Simulation summary

Crystal & Space group & Case & Method & Remark & Result \\
\hline
vacuum-separated Hf0.5Zr0.5O2 (001) slab containing 6 cation planes and constructed from the non-centrosymmetric orthorhombic structure (space group Pca2_1) & - & 4 H2O adsorbed per side and 1 H⁺ moved to the negative side from the positive side for every 26 Å², alternately stacked Hf and Zr planes, polar direction parallel to c & LDA on r2SCAN+rVV10 geometries & not checked against measurements & surface energy per unit area (mean of both faces, relative to the crystal and free H2O at 0 K) -1.78 J m⁻²; E_rel w.r.t. monoclinic P21/c bulk and H2O(g) at 0 K -444.9 meV per cation; E_rel of the parent crystal (reference: bulk monoclinic P21/c) 43.9 meV per cation \\
4-cation-layer unsupported (101) slab of anatase TiO2 (space group I41/amd) & - & (2×1) surface cell of 39 Å², 2 HF adsorbed per side & PBEsol on r2SCAN+rVV10 geometries & not checked against measurements & surface energy per unit area (mean of both faces, relative to the crystal and free HF at 0 K) -0.42 J m⁻²; reaction energy per HF taken up by the bare film (negative if exothermic) -1.207 eV \\
antipolar Pbca ZrO2 (100) slab in vacuum (6 cation layers) & - & indexing cell: 10.1 × 5.3 × 5.1 Å, adsorbate: O (as peroxide), coverage per face: 2 O per 27 Å² cell & PBEsol on r2SCAN+rVV10 geometries & not checked against measurements & surface energy per unit area (mean of both faces, relative to the crystal and free O2 at 0 K) 1.78 J m⁻²; E_rel w.r.t. monoclinic P21/c bulk and O2(g) at 0 K 537.5 meV per cation; E_rel of the parent crystal (reference: bulk monoclinic P21/c) 41.0 meV per cation; ΔE per O added as peroxide (from bare film + O2, ΔE < 0 favourable) 0.048 eV; unsigned vacuum potential jump ΔV_vac between opposite faces 0.00 eV \\
rhodium silicide(1 1 1) & Pnma & outer planes as cut: Rh/Si/Rh/Si at depths of 0.0/0.8/1.0/1.1 Å, axes: 5.6 × 3.1 × 6.4 Å & RPBE//rev-vdW-DF2 & not checked against measurements & surface energy per unit area 1.60 J m⁻² \\
isolated slab with 6 metal-atom layers built from bulk P21/c HfO2 in the (100) orientation & - & NH substituted for O on both faces, 2 per face per 27 Å² cell & r2SCAN+rVV10 & not checked against measurements & surface energy per unit area (mean of both faces, relative to the crystal and free NH3 and H2O at 0 K) 3.18 J m⁻²; energy with respect to the bulk monoclinic (P21/c) phase and isolated NH3 and H2O molecules at 0 K 900.1 meV per cation; surface functionalization energy per O replaced by NH (from the bare film, reactant NH3, byproduct H2O, negative if downhill) 0.831 eV \\
(-201)-oriented freestanding β-Ga2O3 (C2/m) film 6 cation layers thick & - & indexed on a 12.2 × 3.0 × 5.8 Å cell, 2×1 cell, with 2 × (O replaced by NH) on each face per 45 Å² cell & LDA on r2SCAN+rVV10 geometries & not checked against measurements & surface energy per unit area (mean of both faces, relative to the crystal and free NH3 and H2O at 0 K) 1.29 J m⁻²; energy relative to the bulk β (C2/m) phase and free NH3 and H2O at 0 K 300.3 meV per cation; surface functionalization energy per O replaced by NH (from the bare film, reactant NH3, byproduct H2O, negative if downhill) 0.297 eV \\
cobalt disilicide(2 1 0) & Fm-3m & outer planes as cut: Si2/Co/Si2/Co at depths of 0.0/0.6/1.2/1.8 Å & optB88-vdW//rev-vdW-DF2 & not checked against measurements & surface energy per unit area (at mid-range chemical potentials) 1.85 J m⁻² \\
Ta & Im-3m & (6 5 -1) surface, unreconstructed, vicinal to (110) & GGA-PBEsol & not checked against measurements & surface energy per unit area 2.75 J m⁻² \\
CuAl(0 0 1) & C2/m & outer planes as cut: Al/Al/Al/Cu at depths of 0.0/0.2/0.4/1.7 Å, axes: 12.1 × 4.1 × 6.9 Å & r2SCAN+rVV10//rev-vdW-DF2 & not checked against measurements & surface energy per unit area (at mid-range chemical potentials) 1.76 J m⁻² \\
MoSi2 & - & (2 1 -1) surface, C11b structure, unreconstructed, vicinal to (110), third lowest-energy edge termination in PBEsol at midway chemical potentials, whose least coordinated atom is Mo with 5 neighbours, with 1 fewer Si atom per period than the crystal and its terraces would have & RPBE on rescaled PBEsol geometries & not checked against measurements & surface energy per unit area (chemical potentials midway between the pure elements' limits) 2.64 J m⁻² \\
Ni2Al3(11-21) & P-3m1 & outer planes as cut: Ni/Al/Al/Ni at depths of 0.0/0.4/0.9/1.3 Å, axes: 4.0 × 4.0 × 4.9 Å & RPBE//rev-vdW-DF2 & not checked against measurements & surface energy per unit area (at mid-range chemical potentials) 1.93 J m⁻² \\
rhodium metal(4 0 1) & Fm-3m & off-cut from (100), not reconstructed & LDA on rescaled PBEsol geometries & not checked against measurements & surface energy per unit area 3.23 J m⁻² \\
Mo3Al(1 1 0) & Pm-3n & outer planes as cut: Mo2/Al2/Mo2/Mo2 at depths of 0.0/0.9/1.8/2.6 Å & RPBE//rev-vdW-DF2 & not checked against measurements & surface energy per unit area (at mid-range chemical potentials) 2.51 J m⁻² \\
a free-standing (100) film of 6 cation layers cut from rutile (P42/mnm) SnO2 & - & in-plane lattice relaxed, with areas as cut, bare & LDA on r2SCAN+rVV10 geometries & not checked against measurements & surface energy per unit area (mean of both faces) 1.48 J m⁻²; relative energy with respect to the bulk rutile phase (P42/mnm) 467.2 meV per cation; unsigned vacuum potential jump ΔV_vac between opposite faces 0.00 eV \\
a free-standing (110) film of 6 cation layers cut from rutile (P42/mnm) GeO2 & - & bare & LDA on r2SCAN+rVV10 geometries & not checked against measurements & surface energy per unit area (mean of both faces) 1.30 J m⁻²; relative energy with respect to the bulk rutile phase (P42/mnm) 242.0 meV per cation; unsigned vacuum potential jump ΔV_vac between opposite faces 0.00 eV \\
freestanding (110)-oriented film of rocksalt AlN (Fm-3m, 7 cation layers thick) & - & no adsorbates & r2SCAN+rVV10 & not checked against measurements & surface energy per unit area (mean of both faces) 3.83 J m⁻²; energy relative to bulk wurtzite (P63mc) 1073.3 meV per cation; energy of the crystal that it was cut from relative to the bulk wurtzite (P63mc) phase 289.1 meV per cation; unsigned vacuum potential jump ΔV_vac between opposite faces 0.02 eV \\